Calculated properties

Task: estimate the optB88-vdW result for Hf5C2Ge2Sn in R3m, rhombohedral.
Answer: density of states within about 0.2 eV of the Fermi level 0.507 states/eV per atom